BST50 [P4mm, #99]
functional: PET-MAD-S 1.6+D3(BJ) (machine-learned potential)
mean atomic volume: 12.3 A^3/atom

IrPdGe [P4/nmm]
functional: r2SCAN
mean atomic volume: 15.8 A^3/atom

intermetallic Cu$_3$Pt [Fm$\bar{3}$m, #225]
functional: PBEsol
mean atomic volume: 12.5 A^3/atom

tin titanium sulfide (SnTi$_3$S$_8$) [P$\bar{4}$, #81]
functional: BLYP
remark: doubtful: it relaxed to a cell whose proportions differ from the given one's by over 8%
mean atomic volume: 31.9 A^3/atom

thulium manganese nickel carbide (Tm$_3$Mn$_2$Ni$_{11}$C$_2$) [Cmmm, #65]
functional: PBE
mean atomic volume: 12.8 A^3/atom

GeLi$_4$MgO$_8$SiZn [Pm, #6], pressurized to 6 GPa
functional: PBEsol
mean atomic volume: 9.9 A^3/atom

CGe$_3$ [P6$_3$mc, #186]
functional: PET-OMat-S (machine-learned potential)
mean atomic volume: 17.6 A^3/atom

ordered HfS$_{0.4}$Se$_{1.6}$ [P$\bar{3}$m1, #164], +3% (0001) biaxial strain
functional: PET-OMat-S+D3(BJ) (machine-learned potential)
mean atomic volume: 24.7 A^3/atom

ordered W$_{0.25}$Mo$_{0.75}$S$_2$ [Pmm2, #25], +2.4% (001) biaxial strain
functional: GFN1-xTB (tight binding)
remark: doubtful: it relaxed to a cell whose proportions differ from the given one's by over 8%
mean atomic volume: 18.3 A^3/atom

GaAlB3N5 [R3m], +0.75% biaxial strain in the (11-20) plane
functional: PBEsol
mean atomic volume: 7.9 A^3/atom

cesium indium hafnium oxide (CsInHf$_2$O$_6$) [P4/mmm, #123], pressurized to 9 GPa
functional: MACE-MPA-0 (machine-learned potential)
mean atomic volume: 13.7 A^3/atom

Sn3Ge3Si4 [Imm2], -0.75% uniaxial strain along [010]
functional: LDA
mean atomic volume: 23.8 A^3/atom